First-principles data

r²SCAN's bands fitted to HSE06's (without spin-orbit coupling) run on Cl2I2Nb in #71, temperature: 900, bands: hse06, carriers: holes, doping: 19 finished: HSE06 band gap of the band structure used = 1.85 eV